At the DFT (PBEsol) level, Cu2Sn3Pb in Pn-3m shows a maximum phonon frequency at Γ (simulation cell) of 153.0 1/cm. At the PET-OMat-S (machine-learned potential) level, RbNaCuAs in Ama2 shows a maximum phonon frequency at Γ (simulation cell) of 270.1 1/cm. According to PET-OMat-S (machine-learned potential), BaPb₄TeS₄ in Imm2 has a maximum phonon frequency at Γ (simulation cell) of 219.3 1/cm. According to MACE-MPA-0 (machine-learned potential), SnSi₃O₈ in P4̄m2 has a maximum phonon frequency at Γ (simulation cell) of 1179 1/cm. At the MACE-MPA-0 (machine-learned potential) level, Sr₄TaSbN₂O₆ in Amm2 shows a maximum phonon frequency at Γ (simulation cell) of 889.3 1/cm and a ΔE_mix vs. Cmcm Sr₂TaNO₃ and Cmcm Sr₂SbNO₃ of -16.78 meV per atom. According to SevenNet-l3i5 (machine-learned potential), Ba₂PbZr₃O₉ in C2 has a maximum phonon frequency at Γ (simulation cell) of 764.8 1/cm and a ΔE_mix vs. Amm2 PbZrO₃ and Amm2 BaZrO₃ of 5.184 meV per atom. At the MACE-MPA-0 (machine-learned potential) level, Lu₃InS₂O₄ in P1 shows a maximum phonon frequency at Γ (simulation cell) of 571.1 1/cm. According to vdW-DF3-opt2, Bi4Te4SeS in P2/m has a maximum phonon frequency at Γ (simulation cell) of 173.9 1/cm and a ΔE_mix vs. R3̄m Bi₂Te₂Se and R3̄m Bi₂Te₂S of 2.306 meV per atom. At the PET-OMat-S (machine-learned potential) level, Zr3VCo2 in Fmm2 shows a maximum phonon frequency at Γ (simulation cell) of 226.7 1/cm. At the DFT (r2SCAN) level, NiPd7Cu2 in Amm2 (remark: doubtful: a reported test of magnetic order or of stability may not show what is said of it) shows a maximum phonon frequency at Γ (simulation cell) of 232.3 1/cm. According to GFN1-xTB (tight binding), Pb₆STeSe₄ in Cm has a maximum phonon frequency at Γ (simulation cell) of 253.8 1/cm and a ΔE_mix vs. C2/m Pb₆STe₅ and C2/m Pb₆SSe₅ of -5.295 meV per atom. According to PET-OMat-S (machine-learned potential), Au₂InAlTe₄ in I4̄2m has a maximum phonon frequency at Γ (simulation cell) of 284.6 1/cm. At the SevenNet-l3i5 (machine-learned potential) level, PbGeN₆Br₂ in Pm shows a maximum phonon frequency at Γ (simulation cell) of 2215 1/cm. According to PET-MAD-S 1.6 (machine-learned potential), Sc₂Ag₂CrW₃O₁₆ in P4̄m2 has a maximum phonon frequency at Γ (simulation cell) of 969.6 1/cm. According to PET-MAD-S 1.6 (machine-learned potential), Ba4Mo2S7O in C2/m has a maximum phonon frequency at Γ (simulation cell) of 515.9 1/cm and a ΔE_mix vs. I4/mmm Ba₂MoO₄ and I4/mmm Ba₂MoS₄ of -13.81 meV per atom. At the PET-OMat-S (machine-learned potential) level, Pb5MgTeSe3S2 in I4mm shows a maximum phonon frequency at Γ (simulation cell) of 270.1 1/cm. At the SevenNet-0 (machine-learned potential) level, LaUAs₂ in P4/mmm shows a maximum phonon frequency at Γ (simulation cell) of 162.2 1/cm and a ΔE_mix vs. Fm3̄m UAs and Fm3̄m LaAs of 50.91 meV per atom. According to SevenNet-l3i5 (machine-learned potential), Au4Bi4O4SeS3 in Imm2 has a maximum phonon frequency at Γ (simulation cell) of 448.4 1/cm and a ΔE_mix vs. Cmme AuBiOS and Cmme AuBiOSe of 1.957 meV per atom. According to DFT (PBEsol), Pt₁₂SiGe₃ in P4̄2m has a maximum phonon frequency at Γ (simulation cell) of 359.3 1/cm. According to DFT (LDA), KYTe₄ in P4/nbm has a maximum phonon frequency at Γ (simulation cell) of 170.5 1/cm. According to SevenNet-0 (machine-learned potential), Cs2BaSrTe2F2 in P4mm has a maximum phonon frequency at Γ (simulation cell) of 197.9 1/cm. According to SevenNet-l3i5 (machine-learned potential), LaYNb2O8 in I-4 has a maximum phonon frequency at Γ (simulation cell) of 767.1 1/cm. At the PET-MAD-S 1.6 (machine-learned potential) level, Sr₂Bi₂Cu₂S₄TeSe in Amm2 shows a maximum phonon frequency at Γ (simulation cell) of 258.3 1/cm. According to SevenNet-l3i5+D3(BJ) (machine-learned potential), Cs₂AgAuCl₅F in Fmm2 has a maximum phonon frequency at Γ (simulation cell) of 348.4 1/cm and a ΔE_mix vs. I4/mmm Cs₂AgAuF₆ and I4/mmm Cs₂AgAuCl₆ of 14.37 meV per atom.